Calculated properties

crystal	symmetry	functional	Zn–F nearest-neighbor distance [Å]	Pd–F nearest-neighbor distance [Å]	K–F nearest-neighbor distance [Å]
PdZn$_3$K$_4$F$_{12}$	Im$\bar{3}$m	r2SCAN meta-GGA	1.97	2.14	2.90